Computed values

Q: What does DFT (r2SCAN) give for the Ca-Au-Sn compound Ca$_{2}$Au$_{2}$Sn$_{3}$ (C2/m)?
A: The mean Bader charge (Ca) is 1.41 e, the mean Bader charge (Au) is -1.25 e and the mean Bader charge (Sn) is -0.11 e.

Q: What does DFT (r2SCAN) give for Hf$_{4}$CNS$_{2}$ (P$\bar{3}$m1)?
A: The reflectance (450 nm) is 47 %, the reflectance (550 nm) is 53 %, the reflectance (633 nm) is 55 % and the reflectance (650 nm) is 55 %.

Q: What does DFT (r2SCAN) give for the Sr-Pd-In compound Sr$_{2}$PdIn$_{3}$ (Cm)?
A: The colour CIELAB (L*) is 81, the colour CIELAB (a*) is 0.00, the colour CIELAB (b*) is 5 and the colour CIELAB (C*) is 5.

Task: estimate the r2SCAN+SOC result for V2IrAl (F-43m).
Answer: orbital moments (spins along a, Ir) 0.023 μB and orbital moments (spins along a, Al) -0.005 μB

Task: estimate the DFT (r2SCAN) result for the Sc-Cu-Ga compound Sc$_{3}$Cu$_{2}$Ga (P$\bar{3}$m1).
Answer: interband ε2 (0.5 eV) 43, interband ε2 (0.75 eV) 17, interband ε2 (1 eV) 11, interband ε2 (1.25 eV) 9.4, interband ε2 (1.5 eV) 12 and interband ε2 (2 eV) 13

Q: What does DFT (r2SCAN) give for NpMn$_{2}$Ge$_{2}$ (neptunium manganese germanide) (I4/mmm)?
A: The mean Bader basin volume (Np) is 22.2 Å³, the mean Bader basin volume (Mn) is 13.9 Å³ and the mean Bader basin volume (Ge) is 21.1 Å³.

Q: What does DFT (r2SCAN) give for CaAg$_{2}$O$_{4}$ (calcium silver oxide) (I4$_{1}$/a)?
A: The mean electron effective mass is 1.90 electron masses.

Q: What does r2SCAN+rVV10 give for C16H28Cu4I4N4O2S2 (P-1)?
A: The electron mass (at 16° from c) is 1.3 m_e, the electron mass (at 13° from the normal to the bc plane) is 2.6 m_e and the electron mass (at 29° from [1−1−1]) is 4.5 m_e.

Q: What does r2SCAN+U shifted to the HSE06 gap give for Ca$_{3}$CoScO$_{6}$ (calcium cobalt scandium oxide) (R$\bar{3}$c)?
A: The refractive index at long wavelengths is 2.01, the electronic permittivity is 4.03, the refractive index at 589 nm is 2.05, the birefringence at long wavelengths is 0.113, the birefringence at 589 nm is 0.125 and the Abbe number is 32.

Task: estimate the DFT (r2SCAN) result for Hf2PN (P63/mmc).
Answer: states at the Fermi level per eV per atom of its element (Hf 5d) 0.20, states at the Fermi level per eV per atom of its element (P 3p) 0.025 and states at the Fermi level per eV per atom of its element (N 2p) 0.027

Q: What does r2SCAN+rVV10 give for Rb$_{2}$ReI$_{2}$Br$_{4}$ (I4/m)?
A: The electron mass (in the ab plane) is 3.2 m_e and the electron mass (along c) is 6.6 m_e.

Q: What does DFT (r2SCAN) give for V2Zn3 (I4/mmm)?
A: The nearest neighbours (V–V) is 2.62 Å and the nearest neighbours (Zn–Zn) is 2.62 Å.

Q: What does DFT (r2SCAN) give for the Hf-Pt-Cu compound HfPt$_{4}$Cu$_{3}$ (I4/mmm)?
A: The volume is 14.5 Å³ per atom.

Task: estimate the DFT (r2SCAN) result for the Y-Ti-Ir compound Y$_{4}$TiIr$_{5}$ (P4/mmm).
Answer: states at Fermi level with spin-orbit coupling 0.39 per eV per atom and cohesive energy with spin-orbit coupling 6.11 eV/atom

Q: What does r2SCAN+rVV10 give for Cd2AuGaTe4 (I-42m)?
A: The electrons per atom (filled shells, Ga 4p) is 1.9, the electrons per atom (filled shells, Te 5s) is 1.8, the band centre from the valence band top (filled shells, Te 5s) is -11.48 eV, the electrons per atom (filled shells, Te 5p) is 4.7 and the band centre from the valence band top (filled shells, Te 5p) is -2.80 eV.

Task: estimate the r2SCAN+U result for Fe$_{3}$TeO$_{8}$ (P2).
Answer: magnetisation 0.37 T

Task: estimate the r2SCAN+rVV10 result for KPaTe$_{2}$Cl (P2$_{1}$/m).
Answer: formation energy -1.50 eV per atom

Q: What does DFT (r2SCAN) give for YNi$_{2}$Si (yttrium nickel silicide) (Pnma)?
A: The absorption of a small sphere in water (400 to 700 nm) is 19 μm²/μm³ and the absorption of a small sphere in water (700 to 1350 nm) is 4.0 μm²/μm³.

Task: estimate the DFT (r2SCAN) result for La2Hf2O7 (P21).
Answer: hydrostatic bulk modulus 131 GPa

Q: What does DFT (r2SCAN) give for ZrNi6Sn (P4/mmm)?
A: The interband ε2 (3 eV) is 16 and the interband ε2 (5 eV) is 6.6.

Q: What does DFT (r2SCAN) give for K2(PF6)F2 (C2/m)?
A: The nearest neighbours (P–F) is 1.60 Å, the nearest neighbours (F–F) is 1.97 Å and the nearest neighbours (K–F) is 2.59 Å.

Q: What does DFT (r2SCAN) give for antiperovskite Nd$_{3}$InC (remark: metallic, and in good metals electrons carry most of the heat)?
A: The bulk over shear modulus is 1.36, the longitudinal sound speed is 4.42 km/s, the transverse sound speed is 2.69 km/s, the mean sound speed is 2.97 km/s, the Debye temperature is 295 K and the minimum lattice thermal conductivity is 0.60 W/(m K).

Task: estimate the DFT (r2SCAN) result for Y$_{2}$MgC (yttrium magnesium carbide) (P6$_{3}$/mmc).
Answer: interband ε2 (0.5 eV) 62, interband ε2 (0.75 eV) 63, interband ε2 (1 eV) 27, interband ε2 (1.25 eV) 14, interband ε2 (1.5 eV) 12 and interband ε2 (2 eV) 12

Task: estimate the DFT (r2SCAN) result for AgAuGa2O4 (P-6m2).
Answer: shear modulus 52.6 GPa, Young's modulus 143 GPa, Poisson ratio 0.36, density 8.79 g/cm³, hydrostatic bulk modulus 165 GPa and universal anisotropy index 4.9

Q: What does r2SCAN+rVV10 shifted to the HSE06 gap give for PdMo(NH$_{3}$)$_{4}$O$_{4}$ (I4$_{1}$/amd)?
A: The refractive index at 589 nm (across c) is 1.78 and the refractive index at 589 nm (along c) is 1.72.

Q: What does DFT (r2SCAN) give for SrNi5Si2 (Immm)?
A: The resistivity times mean free path along worst axis is 21.6 ×10⁻¹⁶ Ω m².

Q: What does DFT (r2SCAN) give for the Sr-Au-Zn compound Sr$_{2}$Au$_{12}$Zn$_{5}$ (R$\bar{3}$m)?
A: The mean Bader basin volume (Sr) is 18.5 Å³, the mean Bader basin volume (Au) is 21.5 Å³ and the mean Bader basin volume (Zn) is 12.8 Å³.

Task: estimate the DFT (r2SCAN) result for MgAl2Si2 (P-3m1).
Answer: reflectance (450 nm) 60 %, reflectance (550 nm) 54 %, reflectance (633 nm) 49 % and reflectance (650 nm) 48 %

Task: estimate the r2SCAN+rVV10 result for Ba$_{2}$Ag$_{4}$Sb$_{3}$As (P$\bar{4}$m2).
Answer: plasma frequency 3.93 eV, rms Fermi velocity 6.39 ×10⁵ m/s, resistivity times mean free path 22.4 ×10⁻¹⁶ Ω m², lowest plasma frequency 1.93 eV, highest plasma frequency 4.61 eV and resistivity times mean free path along best axis 16.5 ×10⁻¹⁶ Ω m²

Q: What does r2SCAN+U+rVV10 give for nickel(II) diselenite (C2/c)?
A: The field gradient Vzz (Ni) is 14.2 ×10²¹ V/m², the field gradient's asymmetry (Ni) is 0.07, the quadrupole coupling size (Ni) is 55.8 MHz, the highest NQR line (Ni) is 27.9 MHz, the field gradient Vzz (Se) is -41.0 ×10²¹ V/m² and the field gradient's asymmetry (Se) is 0.51.

Q: What does DFT (r2SCAN) give for Li$_{2}$In(HPO$_{4}$)(PO$_{4}$) (P2$_{1}$)?
A: The quadrupole coupling size (H) is 0.119 MHz and the highest NQR line (H) is 0.094 MHz.

Task: estimate the r2SCAN+U+rVV10 shifted to the HSE06 gap result for Pb$_{2}$MnI$_{6}$ (lead manganese iodide) (P$\bar{3}$1m).
Answer: refractive index at 589 nm (across c) 2.58 and refractive index at 589 nm (along c) 2.45